DFT results

Crystal, Case, Functional, Remark, Harmonic frequency [1/cm], Harmonic wavenumber after deuteration (H → D) [1/cm]
alpha-cristobalite SiO2 (101) surface carrying 4.9 × 10¹⁴ single silanols/cm², "band of the O-H stretch of weakly hydrogen-bonded OH bonded to Si (the lower in wavenumber of 2 such; one mode per cell) at the reacting site before the step O-SiMe3* + AlMe3 → O-AlMe2* + SiMe4 (earlier: SiMe3(NMe2) binds at O-H and loses NMe2 as HNMe2), lateral cell size 1.6 nm²", r2SCAN+rVV10, such values missed their lab check in r2SCAN+rVV10, 3696, 2692